{"formula": "PdZr6Se2", "sg": "P-62m, no. 189", "case": "(10-10)-oriented surface, 6.4 Å film", "xc": "r²SCAN+SOC", "calculated band gap [eV]": 0.00}
{"formula": "RhScLaSi2", "sg": "I-4m2, no. 119", "xc": "MACE-MPA-0 (machine-learned potential)", "lowest optical phonon at the zone centre (negative if imaginary) [cm⁻¹]": 110.3}
{"formula": "AgSrSBr", "sg": "P4/nmm, no. 129", "xc": "TPSSh", "calculated band gap [eV]": 1.73}
{"formula": "Cu2Mg2Ca", "sg": "C2/m, no. 12", "case": "(010)-oriented surface, 8.1 Å film", "xc": "DFT-r2SCAN", "mean distance to the nearest neighbour [Å]": 2.606, "distance between the film's outermost nuclei [Å]": 5.970, "shortest distance between two atoms [Å]": 2.396}
{"formula": "Li2CaBr4", "sg": "C2/m", "case": "(110) surface, 8.1 Å film", "xc": "TASK", "electron affinity [eV]": 0.84}
{"formula": "GaIn2As2Sb", "sg": "Pmm2, no. 25", "case": "neutral As-site vacancy (site 3 of 4), 24-atom cell, from the pure elements", "xc": "mBEEF", "remark": "doubtful: it includes the strain energy of another functional's geometry", "formation energy [eV]": 2.62}
{"formula": "IrMg3Ca2", "sg": "P63/mmc, no. 194", "case": "(10-10)-oriented surface, 15.3 Å film", "xc": "mBEEF", "work function [eV]": 3.04}
{"formula": "AlIrMn2", "sg": "F-43m, no. 216", "case": "(110)-oriented surface, 6.2 Å film", "xc": "r²SCAN+rVV10", "work function [eV]": 4.64}
{"formula": "Heusler InPt2Sc", "case": "(110)-oriented surface, 4.6 Å film", "xc": "DFT-PBEsol", "remark": "doubtful", "density of states within about 0.2 eV of the Fermi level [states/eV per atom]": 0.574}
{"formula": "Fe2Pd12ZnHg", "sg": "I4/mmm", "xc": "DFT-r2SCAN", "density [g/cm³]": 11.50, "mean distance to the nearest neighbour [Å]": 2.714, "lattice constant a [Å]": 5.555, "lattice constant c [Å]": 15.49, "mean distance from Zn to its 12 nearest neighbours [Å]": 2.788, "mean distance from Hg to its 12 nearest neighbours [Å]": 2.814}
{"formula": "MnRh2Al", "sg": "Fm-3m", "case": "(110) surface, 8.4 Å film", "xc": "MVS", "density of states within about 0.2 eV of the Fermi level [states/eV per atom]": 0.511, "spin polarisation near the Fermi level [%]": 20.45, "largest spin moment on one atom [μB]": 4.209}
{"formula": "ZnTa2N4", "sg": "Fd-3m", "case": "neutral Ta vacancy, 28-atom cell, from the pure elements", "xc": "mBEEF", "remark": "doubtful: it includes the strain energy of another functional's geometry", "formation energy [eV]": 10.83}
{"formula": "AgIr2LiO6", "sg": "R3, no. 146", "case": "neutral Ir-site vacancy (site 1 of 2), 40-atom cell, from the pure elements", "xc": "PET-MAD-S 1.6 (machine-learned potential)", "formation energy [eV]": 2.08}
{"formula": "Al2S3", "sg": "R-3", "case": "Si substituting for Al (site 2 of 3), 1 in 16", "xc": "DFT-r2SCAN", "net spin moment of the cell [μB]": 1, "largest spin moment on one atom [μB]": 0.286}
{"formula": "HfCdCu2S4", "sg": "Fmm2, no. 42", "xc": "DFT-HSE06", "remark": "doubtful", "hole mass (harmonic mean over directions) [m_e]": 1.299}
{"formula": "Li2LaBiSe4", "sg": "P2/m", "case": "Sb substituting for Se (next to 2 Bi, 1 La and 3 Li), 1 in 16", "xc": "DFT-PBEsol", "remark": "doubtful", "net spin moment of the cell [μB]": 0.111, "largest spin moment on one atom [μB]": 0.040}
{"formula": "Co3ZrSc2", "sg": "P4/mmm, no. 123", "case": "Ta atom occupying a Sc lattice site, 1 in 8", "xc": "r²SCAN-L", "density of states within about 0.4 eV of the Fermi level [states/eV per atom]": 0.466, "spin polarisation near the Fermi level [%]": 50.41, "largest spin moment on one atom [μB]": 1.068}
{"formula": "L12 Ni3Mn", "case": "Lu atom occupying a Mn lattice site, 1 in 8", "xc": "DFT-r2SCAN", "density of states within about 0.4 eV of the Fermi level [states/eV per atom]": 0.618, "spin polarisation near the Fermi level [%]": -31.21, "net spin moment of the cell [μB]": 39.02, "largest spin moment on one atom [μB]": 3.630}
{"formula": "WTiP2", "sg": "P-3m1, no. 164", "case": "(10-10)-oriented surface, 11.0 Å film", "xc": "optB86b-vdW", "work function [eV]": 4.80}
{"formula": "B19 RhMo", "xc": "DFT-r2SCAN", "volume [Å³/atom]": 14.5}
{"formula": "NiMg", "sg": "P63/mmc, no. 194", "case": "(10-10)-oriented surface, 8.6 Å film", "xc": "DFT-HSE06", "work function [eV]": 3.88}
{"formula": "AgSbS2", "sg": "P4mm, no. 99", "lab value": "AgSbS2 (phase not stated): band gap = 1.72 eV", "xc": "MS2", "calculated band gap [eV]": 0.00}
{"formula": "InAg2Y", "case": "film with its surfaces parallel to the (110) planes, about 10 Å thick, with Cu for the outermost Ag", "xc": "HSEsol", "work function [eV]": 3.55}
{"formula": "LaPtGe3", "sg": "I4mm", "case": "(100) surface, 9.0 Å film", "xc": "DFT-HSE06", "work function [eV]": 3.84}